Relaxed structures from a DFT study of Be on Ga's site at the As core of the Frank partial of vacancy type in GaAs (F-43m)

They can include metastable forms and reference structures, such as a clean host or a free molecule. Learned potentials proposed many of the starting structures, and made any amorphous part.

The defect in the dipole's cell (As308BeGa307, charge -1), relaxed in r2SCAN:
616
Lattice="21.3215 -21.2769 -1.8854 20.0624 21.2769 1.9412 0 0 16.0337" pbc="T T T"
As 23.971 -11.875 0.049
Ga 26.292 -11.043 0.028
As 26.294 -8.585 0.032
Ga 28.542 -7.618 0.007
As 33.073 -7.463 0.032
Ga 7.868 -6.629 0.042
As 28.515 -5.209 0.022
Ga 24.01 -4.542 0.041
As 7.922 -4.161 0.029
Ga 30.558 -3.883 0.035
As 35.28 -3.738 0.05
Ga 10.286 -3.589 -0.034
Ga 3.353 -2.956 0.029
As 24.103 -2.108 0.039
Ga 29.543 -1.701 0.034
Ga 26.364 -1.223 0.022
As 3.495 -0.471 0.041
As 37.708 -0.355 0.048
As 19.103 -18.341 0.09
Ga 21.491 -17.579 0.093
As 21.583 -15.115 0.072
Ga 23.942 -14.338 0.059
Ga 16.945 -14.096 0.076
As 17.001 -11.631 0.069
Ga 19.347 -10.942 0.064
Ga 12.429 -10.394 0.077
As 19.379 -8.493 0.062
As 12.447 -7.94 0.088
Ga 21.702 -7.749 0.052
Ga 14.815 -7.377 0.057
Ga 35.275 -6.267 0.051
As 21.709 -5.305 0.052
As 14.849 -4.949 0.058
Ga 17.193 -4.308 0.065
Ga 37.638 -2.853 0.055
As 17.239 -1.895 0.086
Ga 19.551 -1.16 0.067
Ga 12.733 -0.515 0.084
Be 14.987 2.135 0.238
As 12.761 1.805 0.82
Ga 9.491 7.552 1.778
As 7.367 6.176 1.937
As 14.101 7.627 1.918
As 9.54 10.014 1.875
As 16.308 11.018 1.949
Ga 11.691 11.321 1.911
Ga 27.467 -14.296 2.033
As 27.478 -11.793 2.039
Ga 29.694 -10.631 2.013
As 29.765 -8.166 2.03
Ga 25.154 -7.767 2.039
Ga 31.897 -6.791 2.04
As 25.153 -5.316 2.041
Ga 27.413 -4.388 2.026
As 31.891 -4.279 2.04
As 4.506 -3.834 2.031
Ga 6.896 -3.162 2.032
Ga 34.055 -2.938 2.047
As 27.731 -1.956 2.03
Ga 22.992 -1.246 2.047
As 7.172 -0.652 2.021
As 34.064 -0.306 2.04
Ga 4.815 0.316 2.02
Ga 31.872 0.994 2.03
As 22.985 1.18 2.043
As 16.177 1.381 1.962
Ga 25.291 1.954 2.032
As 4.969 2.817 2.01
As 32.155 3.478 2.021
Ga 7.381 3.599 2.017
Ga 34.539 4.034 2.023
As 25.3 4.361 2.023
As 18.533 4.514 2.036
Ga 27.644 4.929 2.02
Ga 20.813 5.297 2.025
As 34.65 6.522 2.012
As 27.724 7.363 2.005
As 20.844 7.738 1.992
Ga 30.101 7.869 2.007
Ga 23.155 8.479 1.996
Ga 16.336 8.573 1.959
As 30.124 10.327 1.998
As 23.187 10.924 1.982
Ga 25.526 11.608 1.988
Ga 18.611 11.86 1.963
As 25.565 14.057 1.977
As 18.636 14.319 1.955
Ga 20.975 15.103 1.965
As 21.044 17.563 1.958
As 22.678 -18.406 2.102
Ga 17.935 -17.488 2.093
As 25.121 -15.149 2.066
As 18.061 -15.009 2.08
Ga 20.423 -14.274 2.077
As 20.479 -11.811 2.067
As 13.547 -11.329 2.07
Ga 22.817 -11.043 2.056
Ga 15.899 -10.708 2.073
As 22.843 -8.585 2.053
As 15.923 -8.258 2.072
As 8.961 -7.559 2.053
Ga 18.27 -7.611 2.066
Ga 11.31 -6.948 2.062
As 18.294 -5.176 2.068
As 11.328 -4.466 2.066
Ga 20.608 -4.446 2.059
Ga 13.737 -4.086 2.059
As 20.686 -2.012 2.059
As 13.713 -1.695 2.057
Ga 16.083 -1.006 2.065
Ga 38.949 0.455 2.051
Ga 18.46 2.077 2.058
Ga 14.027 5.223 2.085
As 11.591 4.731 2.537
As 12.764 1.51 3.347
As 10.857 6.869 3.663
Ga 12.907 8.258 3.899
As 12.897 10.696 3.921
As 15.149 14.244 3.943
As 17.502 17.597 3.948
As 19.967 20.877 3.948
Ga 26.28 -11.043 4.044
As 26.286 -8.582 4.046
As 12.449 -7.928 4.042
Ga 28.519 -7.586 4.027
As 33.078 -7.477 4.042
As 28.502 -5.187 4.038
Ga 24.014 -4.544 4.049
Ga 30.557 -3.88 4.042
As 35.28 -3.739 4.049
Ga 3.354 -2.959 4.027
As 17.239 -1.88 4.049
Ga 29.542 -1.699 4.019
Ga 26.367 -1.229 4.045
As 3.5 -0.475 3.999
Ga 1.162 0.397 3.995
As 30.532 0.5 4.039
Ga 35.357 0.516 4.036
As 26.397 1.152 4.045
Ga 21.845 2.018 4.044
Ga 15.065 2.101 3.985
As 8.562 2.611 4.044
As 35.615 3.049 4.032
Ga 3.75 3.65 3.995
As 28.735 4.12 4.043
As 21.913 4.452 4.035
Ga 31.122 4.483 4.038
Ga 24.217 5.192 4.042
Ga 17.43 5.337 4.038
As 31.21 6.941 4.017
Ga 33.573 7.487 4.019
As 24.271 7.623 4.001
As 17.44 7.774 3.985
Ga 26.609 8.279 3.987
Ga 19.732 8.582 3.997
As 26.642 10.713 3.986
As 19.749 11.032 3.975
Ga 29.016 11.258 3.999
Ga 15.132 11.763 3.951
Ga 22.073 11.796 3.983
As 22.12 14.254 3.972
Ga 24.473 14.971 3.982
Ga 17.466 15.126 3.956
Ga 19.87 18.399 3.957
As 19.104 -18.342 4.101
Ga 21.492 -17.582 4.106
As 21.581 -15.118 4.084
Ga 23.939 -14.342 4.074
Ga 16.943 -14.102 4.082
As 23.963 -11.877 4.063
As 17.001 -11.636 4.074
Ga 19.347 -10.944 4.072
Ga 12.437 -10.382 4.058
As 19.381 -8.494 4.068
Ga 21.704 -7.752 4.059
Ga 14.814 -7.355 4.081
Ga 7.86 -6.629 4.058
Ga 35.276 -6.269 4.057
As 21.713 -5.307 4.06
As 14.839 -4.919 4.086
Ga 17.186 -4.299 4.068
As 7.904 -4.157 4.061
Ga 37.637 -2.852 4.062
As 24.105 -2.111 4.052
Ga 19.555 -1.159 4.055
Ga 12.724 -0.763 4.117
As 37.707 -0.354 4.053
Ga 8.252 0.111 4.146
As 19.546 1.269 4.079
As 15.172 4.498 4.083
Ga 10.274 -3.627 4.172
Ga 11.048 3.071 4.239
As 10.363 -1.21 4.811
Ga 28.611 1.829 4.8
Ga 9.569 7.32 5.782
As 9.601 9.871 5.833
As 7.353 6.143 5.901
As 13.998 7.514 5.94
Ga 11.692 11.299 5.923
Ga 27.5 -14.316 6.047
As 27.492 -11.808 6.037
Ga 29.722 -10.672 5.958
As 29.777 -8.193 6.005
Ga 31.896 -6.791 6.039
Ga 27.412 -4.38 6.046
As 31.891 -4.275 6.046
As 4.47 -3.848 6.041
As 27.748 -1.951 6.046
As 34.124 -0.337 6.049
Ga 4.667 0.338 6.029
Ga 31.931 0.873 6.04
As 22.938 1.17 6.047
Ga 25.217 1.913 6.038
As 4.953 2.82 5.998
As 32.152 3.415 6.03
Ga 7.383 3.594 6.015
Ga 34.524 4.025 6.034
As 25.341 4.343 6.028
Ga 27.669 5.064 6.025
Ga 20.806 5.289 6.042
As 34.648 6.514 6.025
As 27.71 7.461 6.012
As 20.858 7.733 5.998
Ga 30.105 7.889 6.015
Ga 16.252 8.507 5.979
Ga 23.167 8.481 6.003
As 30.133 10.342 6.006
As 23.189 10.923 5.989
As 16.284 10.974 5.962
Ga 25.532 11.588 5.996
Ga 18.591 11.84 5.975
As 25.563 14.042 5.989
As 18.627 14.304 5.963
Ga 20.968 15.095 5.972
As 21.042 17.559 5.962
As 22.69 -18.405 6.114
Ga 17.933 -17.487 6.102
As 25.138 -15.149 6.075
As 18.059 -15.007 6.089
Ga 20.42 -14.273 6.086
As 20.477 -11.809 6.077
As 13.536 -11.309 6.076
Ga 22.813 -11.041 6.067
Ga 15.897 -10.721 6.077
As 22.841 -8.583 6.064
As 15.924 -8.277 6.073
Ga 25.151 -7.763 6.052
As 8.974 -7.568 6.06
Ga 18.267 -7.615 6.071
Ga 11.359 -7.081 6.075
As 25.153 -5.312 6.054
As 18.288 -5.18 6.069
As 11.413 -4.655 6.08
Ga 20.603 -4.454 6.064
Ga 13.749 -3.997 6.096
Ga 6.838 -3.164 6.062
Ga 34.07 -2.955 6.055
As 20.661 -2.022 6.065
As 13.859 -1.555 6.133
Ga 22.971 -1.256 6.054
Ga 16.211 -1.022 6.082
As 6.924 -0.636 6.081
Ga 38.958 0.453 6.059
As 16.06 1.378 6.122
Ga 18.39 2.106 6.079
As 18.508 4.534 6.068
Ga 13.905 5.062 6.069
As 12.113 3.421 6.38
As 10.388 -1.179 7.338
Ga 28.61 1.831 7.274
As 10.71 6.857 7.843
Ga 12.837 8.192 7.938
As 12.879 10.656 7.936
Ga 26.292 -11.043 8.046
As 26.294 -8.585 8.05
Ga 28.543 -7.618 8.026
As 28.515 -5.209 8.039
As 7.918 -4.166 8.047
Ga 10.282 -3.608 7.982
Ga 3.353 -2.956 8.046
Ga 26.364 -1.223 8.039
Ga 8.335 0.208 7.961
Ga 1.159 0.398 8.034
As 30.53 0.5 8.038
As 26.396 1.157 8.034
As 8.589 2.817 8.044
As 35.615 3.046 8.039
Ga 3.77 3.651 8.004
As 28.734 4.126 8.013
As 21.923 4.45 8.041
Ga 31.122 4.484 8.018
Ga 24.224 5.191 8.016
As 31.21 6.943 8.018
Ga 33.57 7.502 8.023
As 24.27 7.622 8.013
As 17.448 7.776 7.983
Ga 26.608 8.276 8.033
Ga 19.741 8.58 7.992
As 26.639 10.709 8.012
As 19.749 11.029 7.981
Ga 29.01 11.254 8.009
Ga 15.113 11.751 7.958
Ga 22.072 11.792 7.99
As 15.143 14.239 7.952
As 22.111 14.247 7.98
Ga 24.46 14.96 7.987
Ga 17.462 15.125 7.964
As 17.503 17.598 7.955
Ga 19.877 18.402 7.964
As 19.992 20.88 7.956
As 19.104 -18.341 8.107
Ga 21.492 -17.578 8.11
As 21.583 -15.115 8.089
Ga 23.943 -14.338 8.077
Ga 16.945 -14.096 8.093
As 23.971 -11.874 8.066
As 17.001 -11.631 8.085
Ga 19.346 -10.94 8.08
Ga 12.43 -10.395 8.093
As 19.378 -8.49 8.078
As 12.447 -7.941 8.105
Ga 21.702 -7.75 8.069
As 33.073 -7.464 8.051
Ga 14.815 -7.38 8.073
Ga 7.866 -6.635 8.059
Ga 35.275 -6.268 8.069
As 21.709 -5.305 8.069
As 14.849 -4.951 8.074
Ga 24.01 -4.542 8.057
Ga 17.195 -4.318 8.082
Ga 30.559 -3.883 8.052
As 35.28 -3.738 8.067
Ga 37.638 -2.853 8.072
As 24.103 -2.108 8.056
As 17.247 -1.902 8.103
Ga 29.543 -1.701 8.052
Ga 19.561 -1.169 8.084
Ga 12.714 -0.589 8.108
As 3.495 -0.471 8.057
As 37.708 -0.355 8.065
Ga 35.358 0.514 8.061
As 19.568 1.261 8.056
Ga 21.863 2.015 8.057
As 15.115 4.518 8.119
Ga 17.391 5.343 8.08
Ga 14.97 2.114 8.236
Ga 10.746 4.348 8.158
As 12.615 1.737 8.895
Ga 9.482 7.561 9.805
As 14.096 7.645 9.944
As 9.537 10.021 9.894
Ga 11.692 11.321 9.933
Ga 29.693 -10.631 10.035
As 29.765 -8.166 10.049
Ga 27.412 -4.388 10.043
As 4.505 -3.834 10.048
Ga 6.895 -3.164 10.049
As 27.73 -1.956 10.046
As 7.171 -0.652 10.037
Ga 4.813 0.317 10.036
Ga 31.872 0.994 10.047
As 4.968 2.818 10.026
As 32.155 3.478 10.038
Ga 7.379 3.601 10.034
Ga 34.539 4.035 10.04
As 25.3 4.361 10.04
Ga 27.644 4.929 10.037
Ga 20.823 5.3 10.044
As 7.364 6.179 9.955
As 34.65 6.522 10.029
As 27.724 7.363 10.022
As 20.845 7.741 10.01
Ga 30.101 7.869 10.024
Ga 23.157 8.479 10.014
Ga 16.339 8.575 9.983
As 30.124 10.326 10.015
As 23.187 10.924 9.999
As 16.308 11.02 9.968
Ga 25.526 11.607 10.005
Ga 18.612 11.862 9.982
As 25.563 14.055 9.994
As 18.636 14.32 9.972
Ga 20.976 15.103 9.982
As 21.044 17.564 9.975
As 22.678 -18.406 10.119
Ga 17.935 -17.488 10.11
As 25.121 -15.149 10.084
As 18.061 -15.008 10.097
Ga 20.423 -14.274 10.094
Ga 27.466 -14.296 10.054
As 20.479 -11.81 10.083
As 27.477 -11.792 10.057
As 13.547 -11.329 10.087
Ga 22.817 -11.043 10.073
Ga 15.899 -10.708 10.089
As 22.842 -8.585 10.07
As 15.923 -8.259 10.09
Ga 25.153 -7.767 10.056
As 8.96 -7.562 10.071
Ga 18.269 -7.611 10.085
Ga 11.31 -6.954 10.08
Ga 31.897 -6.791 10.058
As 25.153 -5.316 10.058
As 18.293 -5.174 10.091
As 11.326 -4.472 10.085
Ga 20.608 -4.448 10.077
As 31.891 -4.278 10.057
Ga 13.737 -4.106 10.081
Ga 34.055 -2.938 10.064
As 20.689 -2.013 10.08
As 13.713 -1.714 10.089
Ga 22.994 -1.246 10.065
Ga 16.093 -1.067 10.101
As 34.064 -0.306 10.057
Ga 38.949 0.455 10.068
As 22.985 1.18 10.066
As 16.255 1.322 10.129
Ga 25.291 1.954 10.051
Ga 18.523 2.089 10.085
As 18.537 4.521 10.064
Ga 14.004 5.248 10.152
As 11.576 4.736 10.551
As 12.771 1.503 11.408
As 10.854 6.872 11.682
Ga 12.909 8.256 11.937
As 12.897 10.695 11.945
Ga 28.518 -7.585 12.045
Ga 3.353 -2.959 12.045
Ga 29.541 -1.698 12.037
As 3.499 -0.475 12.016
Ga 1.161 0.397 12.012
As 35.615 3.049 12.048
Ga 3.751 3.65 12.013
As 31.21 6.941 12.034
Ga 33.574 7.487 12.036
As 24.271 7.622 12.019
As 17.439 7.773 12.006
Ga 26.609 8.278 12.005
Ga 19.732 8.581 12.016
As 26.642 10.712 12.003
As 19.748 11.031 11.993
Ga 29.015 11.256 12.016
Ga 15.132 11.763 11.972
Ga 22.073 11.795 12
As 15.149 14.244 11.961
As 22.119 14.253 11.989
Ga 24.473 14.97 11.999
Ga 17.466 15.126 11.974
As 17.502 17.597 11.965
Ga 19.87 18.399 11.974
As 19.967 20.877 11.965
As 19.105 -18.342 12.118
Ga 21.493 -17.582 12.123
As 21.581 -15.118 12.101
Ga 23.939 -14.342 12.091
Ga 16.943 -14.102 12.099
As 23.963 -11.877 12.08
As 17.001 -11.636 12.091
Ga 26.279 -11.043 12.062
Ga 19.347 -10.944 12.088
Ga 12.436 -10.382 12.076
As 26.285 -8.582 12.063
As 19.381 -8.495 12.086
As 12.449 -7.928 12.061
Ga 21.704 -7.752 12.076
As 33.078 -7.476 12.06
Ga 14.814 -7.359 12.1
Ga 7.858 -6.631 12.075
Ga 35.276 -6.269 12.075
As 21.713 -5.308 12.078
As 28.502 -5.186 12.055
As 14.84 -4.925 12.11
Ga 24.014 -4.544 12.066
Ga 17.188 -4.304 12.098
As 7.902 -4.16 12.078
Ga 30.556 -3.879 12.058
As 35.28 -3.739 12.066
Ga 37.637 -2.851 12.08
As 24.105 -2.111 12.071
As 17.241 -1.886 12.098
Ga 19.555 -1.158 12.074
Ga 26.368 -1.229 12.062
As 37.707 -0.354 12.07
As 30.533 0.5 12.056
Ga 35.357 0.516 12.053
As 26.398 1.152 12.063
As 19.548 1.27 12.125
Ga 21.847 2.017 12.072
Ga 15.074 2.091 12.11
As 8.556 2.61 12.059
As 28.735 4.12 12.06
As 15.172 4.493 12.114
As 21.913 4.452 12.057
Ga 31.122 4.483 12.054
Ga 24.217 5.191 12.061
Ga 17.43 5.336 12.072
Ga 10.271 -3.631 12.194
Ga 12.717 -0.781 12.152
Ga 8.248 0.11 12.162
Ga 11.037 3.079 12.265
As 10.354 -1.214 12.83
Ga 28.612 1.829 12.817
Ga 9.575 7.311 13.815
As 7.354 6.141 13.92
As 9.604 9.865 13.852
Ga 11.69 11.3 13.945
Ga 29.723 -10.675 13.976
As 29.777 -8.194 14.022
Ga 4.666 0.337 14.046
As 4.954 2.819 14.016
As 32.152 3.415 14.047
Ga 7.384 3.593 14.037
As 25.341 4.342 14.046
Ga 27.669 5.064 14.042
As 34.648 6.514 14.042
As 14.007 7.493 13.967
As 27.71 7.461 14.029
As 20.855 7.729 14.016
Ga 30.105 7.889 14.032
Ga 16.25 8.504 14.003
Ga 23.164 8.479 14.021
As 30.132 10.342 14.024
As 23.187 10.922 14.007
As 16.284 10.972 13.98
Ga 25.53 11.587 14.013
Ga 18.59 11.838 13.993
As 25.562 14.04 14.006
As 18.627 14.303 13.981
Ga 20.968 15.095 13.989
As 21.042 17.558 13.979
As 22.69 -18.405 14.131
Ga 17.933 -17.487 14.118
As 25.138 -15.15 14.092
As 18.058 -15.007 14.106
Ga 20.419 -14.273 14.102
Ga 27.5 -14.317 14.066
As 20.477 -11.81 14.094
As 27.492 -11.809 14.053
As 13.536 -11.309 14.094
Ga 22.813 -11.041 14.084
Ga 15.897 -10.722 14.095
As 22.841 -8.583 14.081
As 15.925 -8.278 14.092
Ga 25.151 -7.762 14.069
As 8.974 -7.567 14.077
Ga 18.268 -7.618 14.091
Ga 11.359 -7.079 14.093
Ga 31.895 -6.789 14.055
As 25.153 -5.312 14.071
As 18.291 -5.185 14.094
As 11.413 -4.652 14.101
Ga 20.604 -4.452 14.082
Ga 27.411 -4.38 14.063
As 31.891 -4.273 14.063
Ga 13.749 -3.993 14.116
As 4.469 -3.85 14.058
Ga 6.836 -3.164 14.079
Ga 34.07 -2.954 14.071
As 20.66 -2.02 14.085
As 27.749 -1.951 14.063
Ga 22.969 -1.257 14.072
Ga 16.203 -0.967 14.113
As 6.922 -0.637 14.099
As 34.125 -0.336 14.066
Ga 38.958 0.453 14.076
Ga 31.932 0.874 14.057
As 22.941 1.169 14.07
Ga 25.218 1.913 14.057
Ga 18.329 2.095 14.109
Ga 34.524 4.025 14.051
As 18.502 4.526 14.095
Ga 13.939 5.034 14.139
Ga 20.796 5.285 14.061
As 13.861 -1.556 14.16
As 15.991 1.421 14.279
As 12.114 3.41 14.396
Ga 28.612 1.831 15.291
As 10.403 -1.16 15.358
As 10.727 6.827 15.862
Ga 8.34 0.201 15.977
Ga 3.771 3.65 16.021
As 28.734 4.126 16.03
Ga 31.122 4.484 16.035
Ga 24.22 5.19 16.032
As 31.21 6.943 16.035
Ga 33.57 7.502 16.04
As 24.269 7.621 16.03
As 17.441 7.756 16
Ga 12.837 8.185 15.954
Ga 26.607 8.276 16.05
Ga 19.73 8.569 16.009
As 12.88 10.651 15.952
As 26.639 10.709 16.029
As 19.746 11.022 15.998
Ga 29.01 11.254 16.026
Ga 15.112 11.75 15.974
Ga 22.069 11.788 16.007
As 15.143 14.239 15.969
As 22.109 14.244 15.997
Ga 24.458 14.958 16.004
Ga 17.462 15.124 15.98
As 17.503 17.598 15.972
Ga 19.877 18.402 15.981
As 19.992 20.88 15.972
Ga 1.16 0.398 16.051
As 30.531 0.5 16.055
Ga 35.358 0.514 16.078
As 26.399 1.157 16.052
As 19.556 1.267 16.073
Ga 21.849 2.014 16.073
As 8.587 2.805 16.064
As 35.615 3.046 16.055
As 15.126 4.351 16.148
As 21.92 4.449 16.058
Ga 17.338 5.317 16.097
Ga 10.76 4.293 16.199
